magnesium monoxide (MgO), Mn(Mg), uncharged, 5 unpaired e⁻
functional: DFT (PBEsol)
distance from Mn to O (the 6 nearest O): 2.15 Å
stretching force constant between Mn and O (the 6 nearest O): 2.0 eV/Å²